Formula  Symmetry  System  Method  Remark  Result
rhombohedral perovskite lanthanum aluminate  -  F substitutional on O (F_{O}), charge +1, atom: Al with 5 O at 1.82 to 1.88 Å and 1 F at 2.02 Å, 2.0 Å from the defect  PBEsol ΔSCF on r²SCAN geometries  such values missed their lab check, which had only other elements  Al 2p binding energy shift with respect to the pristine bulk 0.39 eV
the reaction CH3CCH* → CH3CC* + H* on Ru(10-11)  -  -  rev-vdW-DF2  this method missed its lab check  activation barrier relative to the adsorbed reactant 0.45 eV; apparent activation energy relative to the gas-phase reactant -2.86 eV
gas-phase reaction GeMe(OH)3 → GeMe(OH)2 + OH  -  -  PBE0-D3(BJ)  not checked against measurements  bond dissociation energy at 298 K (as an enthalpy) 430.3 kJ/mol; ΔrS(298 K, 1 bar) 166 J/(mol K)
gold adatom on freestanding polycrystalline-type graphene with a 21.8° tilt grain boundary of pentagon-heptagon (5-7) dislocations  -  at the transition state for passing through  r²SCAN+rVV10  -  d⊥ from the sheet mid-plane 0.99 Å; q_Bader(Au) 0.45 e; Hirshfeld spin population of Au, N↑ − N↓ 0.15 μ_B; net spin magnetization 1 μ_B; shortest Au-C distance 1.97 Å; deformation energy of the sheet 10.81 eV
gas-phase reaction GaMe2(NEtMe) → GaHMe2 + MeN=CHMe  -  -  ωB97M(2)//PBE0-D3(BJ)  not checked against measurements  one-step activation enthalpy at 298 K 152.2 kJ/mol
first intermediate in the H3PO4-assisted hydrolysis of the Si-N bond of the silicon nitride cluster model Si(NH2)2(OH)-NHSiH3 in aqueous solution  -  3 further explicit waters, etchant at 1 mol/L, associative path; at this point: adduct  ωB97M-V/SMD//B3LYP-D4  -  Wiberg bond index of the Si–N bond to the leaving group 0.76; IAO charge on the central Si atom 1.76 e; net atomic charge of the leaving N from IAO population analysis -1.18 e
gas-phase reaction ZrBr4 + HF → ZrFBr3 + HBr  -  -  r²SCAN-D4//PBE0-D3(BJ)  not checked against measurements  reaction enthalpy at 298 K -23.8 kJ/mol
gas-phase fragmentation reaction [InCl2(NH3)]⁺ → [NH3]⁺ + InCl2  -  -  ωB97M-V//ωB97X-D3(BJ)  not checked against measurements  ΔE of dissociation at 0 K 4.05 eV
Mo3B2  P4/mbm  -  optB88-vdW//rev-vdW-DF2  not checked against measurements  ΔHf -0.34 eV per atom
BBB adsorbed on the Al/Ni termination of NiAl(110)  -  -  rev-vdW-DF2  -  smallest bond length between B of the adsorbate and Ni of the surface 1.93 Å; smallest bond length between B of the adsorbate and Al of the surface 2.33 Å; B-B bond length of the adsorbed species 1.59 Å
tetragonal (P42/nmc) ZrO2 with Gd on 6.25% of the cation sites and compensating vacancies on 1.56% of the O sites  -  clamped to the polar phase's (001) plane at -3% biaxial strain, in its own lowest orientation, one quasi-random Zr30Gd2O63 cell  DFT (LDA)  not checked against measurements  pseudocubic short-axis length 4.891 Å; intermediate pseudocubic lattice parameter 5.059 Å; largest of the three pseudocubic cell lengths 5.146 Å
the first intermediate in the aqueous cleavage of the B-N bond of B(OH)2-NHSiH3 (a cluster model of SiBN) by OH⁻  -  3 further explicit waters, etchant at 1 mol/L, associative path; at this point: adduct  ωB97M-V/SMD//B3LYP-D4  -  Wiberg bond index of the B–N bond to the leaving group 0.78; IAO charge on the central B atom 0.83 e; net atomic charge of the leaving N from IAO population analysis -1.04 e
Mo(110) (clean surface)  -  reaction MeSH → SMe* + H* (by S-H scission; MeSH = methanethiol), 1.12 nm² cell, gas at 10 Pa  transition-state theory on r²SCAN+rVV10  this method missed its lab check on sticking probabilities; with estimated vibrations  log10(r_net / s⁻¹) per site at 150 °C, competing reactions neglected 4.6; log10(r_net / s⁻¹) per site at 250 °C, competing reactions neglected 4.5; log10(r_net / s⁻¹) per site at 350 °C, competing reactions neglected 4.5; log10(r_net / s⁻¹) per site at 450 °C, competing reactions neglected 4.5
H3O⁺-assisted aqueous reaction of HF with the low-k SiOCH model cluster Si(CH3)2(OH)-OH that breaks the Si–O bond  -  3 further explicit waters, etchant at 1 mol/L, its parts already together, direct path with no adduct  B3LYP-D4/C-PCM  this method missed its lab check  ΔG(lower → upper point) at T = 25 °C using the barrier-determining pair from ωB97M-V 61.7 kJ/mol
amorphous SiO2 with 4.1 OH/nm²  -  reaction O-H* + AlMe2(OiPr) → O-AlMe2* + iPrOH (AlMe2(OiPr) = isopropoxodimethylaluminium) at a full inhibitor layer of bis(dimethylamino)dimethylsilane (bound by SiMe2(NMe2)2 + H* → SiC4H12N* + C2H7N; 2.1 per nm²), 1.45 nm² cell  ωB97M-V//r²SCAN+rVV10  not checked against measurements; one patch of a glass that a learned potential made; the slab has a lower form; the top may be a constrained point on the way into the layer  transition-state energy relative to the separated reactants -0.89 eV
the gas-phase dissociative electron attachment e⁻ + TiCp(NH2) → Ti(NH2) + Cp⁻  -  -  B2GP-PLYP-D3(BJ)//ωB97X-D3(BJ)  not checked against measurements  thermochemical reaction threshold ΔE(0 K) 2.68 eV